We ran RPBE at r²SCAN's lattice on C on N's site next to P on Si's site in β-Si3N4 [P63/m] (charge 0, C1 symmetry, local vibrational mode: the 2nd highest of 2, mostly of atoms other than the defect's P and C, in a phonon gap) (remark: its lab check passed, but had no case like this) and found that its mode frequency (harmonic) is 829 1/cm.
We ran r2SCAN meta-GGA on an O atom (bonded to 3 In and 1 Ga; 2.91 Å from the defect) at interstitial H (charge -1; as a hydroxyl; nearest metals In at 2.4 Å, In at 2.5 Å, In at 2.9 Å, Ga at 2.9 Å and Ga at 3.3 Å) in amorphous In-Ga-Zn oxide (In:Ga:Zn = 3:1:1) (remark: such values missed their lab check; a learned potential made the glass; metals trap two of the electrons, and in HSE06 such forms are almost never as stable as charge +1) and found that its ¹⁷O C_Q is -3.22 MHz and its EFG asymmetry parameter η is 0.88.